Simulation summary

Cd₄P₇Te in P1, no. 1, distant pair; rev-vdW-DF2 (remark: doubtful: it includes the strain energy of another functional's geometry); defect–defect interaction energy (negative if attractive): -0.506 eV
K₆Pt₃Ge₂C₁₆N₁₈ in P1, no. 1, near pair; r2SCAN+SOC (remark: doubtful: it includes the strain energy of another functional's geometry); defect–defect interaction energy (negative if attractive): 0.019 eV
Y₆Sc₆ON₁₁ in P1, no. 1, distant pair; MACE-MPA-0 (machine-learned potential) (remark: doubtful: the cells may differ in a second way, such as a distortion that only some of them made, so their differences needn't come from the stated change); defect–defect interaction energy (negative if attractive): 0.037 eV
Nb₂₄Te₇Br in R3, no. 146, near pair; MACE-MPA-0 (machine-learned potential); defect–defect interaction energy (negative if attractive): -0.382 eV
K₄Y₂Sb₂Se₇I in Cm, no. 8, distant pair; mBEEF (remark: doubtful: it includes the strain energy of another functional's geometry); defect–defect interaction energy (negative if attractive): -0.637 eV
In₂CdGa₅Se₆S₂ in R3m, no. 160, near pair; r2SCAN+D3(BJ) (remark: doubtful: the reference from which the result counts may be unsound); defect–defect interaction energy (negative if attractive): -0.724 eV
MnIr₅Sn₆ in P321, no. 150, distant pair; CHGNet 0.3.0 (machine-learned potential); defect–defect interaction energy (negative if attractive): -0.006 eV
In2AlGa5As6Sb2 in P3m1, far pair; r2SCAN meta-GGA; defect–defect interaction energy (negative if attractive): -0.237 eV